DFT results

DFT (r2SCAN) predicts that a neutral Ag vacancy defect in Ti-Ag-Al compound Ti₅AgAl₄ [P4/mmm] (supercell size: 40 atoms, reference: pure elements) has a formation energy E_f of 1.60 eV.
hybrid DFT (HSE06) predicts that a neutral O vacancy defect (site 3 of 3) in LiBa₅Nb₄O₁₅ (lithium barium niobium oxide) [R3̄m] (supercell size: 25 atoms, reference: pure elements) (remark: doubtful: it includes the strain energy of another functional's geometry) has a formation energy E_f of 6.24 eV.
MACE-MPA-0 (machine-learned potential) predicts that a neutral La vacancy defect in Li₂LaBiSe₄ (lithium lanthanum bismuth selenide) [P2/m] (supercell size: 32 atoms, reference: pure elements) has a formation energy E_f of 6.79 eV.
DFT (r2SCAN) predicts that a neutral N vacancy defect (site 3 of 6) in ordered YSc₁.₅Al₀.₅N₃ [Pm] (supercell size: 24 atoms, reference: pure elements) has a formation energy E_f of 3.79 eV.
hybrid DFT (HSE06) gives a neutral Nb vacancy defect (site 2 of 7) in ordered Ta₀.₁₂₅Nb₀.₈₇₅As₀.₂₅P₀.₇₅ [Cm] (supercell size: 32 atoms, reference: pure elements) (remark: doubtful: it includes the strain energy of another functional's geometry) a formation energy E_f of 5.00 eV.
DFT-PBEsol gives a neutral Y interstitial in La2Y2O [P4/mmm] (30-atom cell, from the pure elements) a formation energy E_f of 3.76 eV.
DFT (r2SCAN) predicts that a neutral Ca vacancy defect in Ca-Cu-Bi compound CaCuBi [P31m] (supercell size: 27 atoms, reference: pure elements) has a formation energy E_f of 2.45 eV.
PET-MAD-S 1.6 (machine-learned potential) gives a neutral Ge vacancy defect (next to 4 Sn) in Sn₂SiGe₃ [I4̄m2] (supercell size: 30 atoms, reference: pure elements) a formation energy E_f of 1.33 eV.
PET-OMat-S (machine-learned potential) gives a neutral S vacancy defect (3-fold site) in a sheet of Sb₂STe₂ (supercell size: 40 atoms, reference: pure elements) a formation energy E_f of 1.11 eV.
OFR2 gives a neutral La vacancy (15-fold site) in La3Cu3Al [P21/m] (28-atom cell, from the pure elements) (remark: doubtful: it includes the strain energy of another functional's geometry) a formation energy E_f of 2.24 eV.
PET-OMat-S (machine-learned potential) gives a neutral Te vacancy defect in Rb₂TeSe₂ [Cc] (supercell size: 30 atoms, reference: pure elements) a formation energy E_f of 1.48 eV.
rev-vdW-DF2 predicts that a neutral S antisite on the Pt site (next to 5 Se and 1 Te) in ordered PtS₀.₂₅SeTe₀.₇₅ [Cm] (supercell size: 24 atoms, reference: pure elements) (remark: doubtful: it includes the strain energy of another functional's geometry) has a formation energy E_f of 1.46 eV.
MS-B86bl gives a neutral Co antisite on the Ti site (next to 10 Al and 2 Co) in Ti-Co-Al compound Ti₃CoAl₈ [P2/m] (supercell size: 24 atoms, reference: pure elements) (remark: doubtful: it includes the strain energy of another functional's geometry) a formation energy E_f of 1.01 eV.
SG4 predicts that a neutral Al antisite on the Mo site (site 3 of 3) in Mo-Cu-Al compound Mo₃Cu₄Al₄ [Cm] (supercell size: 33 atoms, reference: pure elements) (remark: doubtful: it includes the strain energy of another functional's geometry) has a formation energy E_f of -0.36 eV.
DFT (LDA) gives a neutral N vacancy defect (site 2 of 5) in Zr₅V₂C₂N₅ [P1] (supercell size: 28 atoms, reference: pure elements) (remark: doubtful: it includes the strain energy of another functional's geometry) a formation energy E_f of 3.15 eV.
TM gives a neutral Ga antisite on the Ti site in Ga₂Ti₂O₇ (gallium titanium oxide) [P2₁/c] (supercell size: 44 atoms, reference: pure elements) (remark: doubtful: it includes the strain energy of another functional's geometry) a formation energy E_f of 5.39 eV.
PBEsol+D3(BJ) predicts that a neutral Au vacancy defect in AgAuAl₂O₄ (silver gold aluminum oxide) [P6̄m2] (supercell size: 32 atoms, reference: pure elements) (remark: doubtful: it includes the strain energy of another functional's geometry) has a formation energy E_f of 0.65 eV.
MACE-MPA-0 (machine-learned potential) gives a neutral Ta vacancy defect (site 3 of 3) in Ta₃MoS₇Se [R3m] (supercell size: 36 atoms, reference: pure elements) (remark: doubtful: it includes the strain energy of another functional's geometry) a formation energy E_f of 5.15 eV.
r2SCAN+SOC predicts that a neutral Ag vacancy defect (site 3 of 4) in Ag-Al-Sn compound Ag₉Al₂Sn [P4/mmm] (supercell size: 24 atoms, reference: pure elements) (remark: doubtful: it includes the strain energy of another functional's geometry) has a formation energy E_f of 0.84 eV.
hybrid DFT (HSE06) gives a neutral Pt vacancy defect in La₂PtSi₂ (lanthanum platinum silicide) [C2/m] (supercell size: 30 atoms, reference: pure elements) (remark: doubtful: it includes the strain energy of another functional's geometry) a formation energy E_f of 3.18 eV.
DFT-PBEsol gives a neutral Ru antisite on the B site in TaRu₃B (tantalum ruthenium boride) [Pm3̄m] (supercell size: 40 atoms, reference: pure elements) a formation energy E_f of 7.24 eV.
TM gives a neutral O vacancy defect (site 2 of 5) in magnesium chromate (MgCrO₄) [C2/m] (supercell size: 24 atoms, reference: pure elements) (remark: doubtful: it includes the strain energy of another functional's geometry) a formation energy E_f of 3.43 eV.
DFT-PBEsol gives a neutral Se vacancy defect (site 3 of 5) in Mg₂Cd₄SSe₅ [Pm] (supercell size: 48 atoms, reference: pure elements) a formation energy E_f of 2.76 eV.
PET-OMat-S+D3(BJ) (machine-learned potential) gives a neutral Bi vacancy defect (next to 6 Te) in Bi₂Sb₄S₂Te₇ [P3m1] (supercell size: 45 atoms, reference: pure elements) a formation energy E_f of 2.05 eV.